CH3CH2C(C)O* dissociation to CH3CHC(C)O* + H* at the (321) surface of molybdenum; r²SCAN+rVV10//rev-vdW-DF2 (remark: the same calculation in rev-vdW-DF2 missed its lab check); activation barrier relative to the adsorbed reactant 0.53 eV
transfer of CH2CHCHCH from adsorbed Ru(CH2CHCHCH) to the Ru(10-11) surface, leaving a Ru adatom; rev-vdW-DF2 (remark: this method missed its lab check; the barrier may be too low, as DFT didn't follow the whole path); activation barrier relative to the adsorbed reactant 0.71 eV
the reaction SiClF3* → SiF3* + Cl* on Mo/Si-terminated tetragonal MoSi2(110); optB88-vdW//rev-vdW-DF2 (remark: the same calculation in rev-vdW-DF2 missed its lab check); activation barrier relative to the adsorbed reactant 0.37 eV; saddle-point energy with respect to the gaseous reactant -0.16 eV
the reaction SiH2CH3* → SiHCH3* + H* on Si-terminated NiSi2(111); RPBE//rev-vdW-DF2; activation barrier relative to the adsorbed reactant 0.85 eV
reaction Ru(C6H6)(chd)* → Ru(cyclo[CCHCHCHCHCH])(chd)* + H* on Ru/Si-terminated CsCl-type RuSi(110), chd: 1,3-cyclohexadiene; rev-vdW-DF2 (remark: this method missed its lab check; the barrier may be too low, as DFT didn't follow the whole path); activation barrier relative to the adsorbed reactant 0.48 eV; saddle-point energy with respect to the gaseous reactant -0.36 eV
dissociation of adsorbed CHCC into adsorbed CH and C2 on the Si-terminated CoSi2(111) surface precovered with 16.1 silicon atoms per nm², supercell area of 1.12 nm²; RPBE//rev-vdW-DF2 (remark: the barrier may be too high, as the path starts above the reactants' lowest state; the surface itself rearranges); activation barrier relative to the adsorbed reactant 2.73 eV; coverage-induced shift of the transition-state energy from its clean-surface value, both relative to the gas phase 2.00 eV
C2H2* → CHC* + H* on Al/Ir-terminated IrAl(110); rev-vdW-DF2 (remark: this method missed its lab check); activation barrier relative to the adsorbed reactant 1.67 eV; saddle-point energy with respect to the gaseous reactant -1.08 eV
reaction Al(C2H5)(Cp)* → Al(C2H5)* + (Cp)* on Al-terminated RuAl(100); RPBE//rev-vdW-DF2 (remark: the barrier may be too low, as DFT didn't follow the whole path); activation barrier relative to the adsorbed reactant 0.85 eV
the reaction NO* → N* + O* on Ir(111); r²SCAN+rVV10//rev-vdW-DF2 (remark: the same calculation in rev-vdW-DF2 missed its lab check); activation barrier relative to the adsorbed reactant 1.30 eV
reaction star-C4* → CCC* + C* on Si-terminated IrSi(011) (axes b < a < c), star-C4: three bare carbon atoms around a fourth; optB88-vdW//rev-vdW-DF2 (remark: the same calculation in rev-vdW-DF2 missed its lab check); activation barrier relative to the adsorbed reactant 1.18 eV
CH2* → CH* + H* on the Si-terminated TaSi2(10-12) surface; optB88-vdW//rev-vdW-DF2 (remark: the same calculation in rev-vdW-DF2 missed its lab check; the surface itself rearranges); activation barrier relative to the adsorbed reactant 0.58 eV
CH3C(CH3)NH* dissociation to CH3C(CH3)N* + H* at the (110) surface of tungsten; RPBE//rev-vdW-DF2; activation barrier relative to the adsorbed reactant 0.63 eV; saddle-point energy with respect to the gaseous reactant -0.38 eV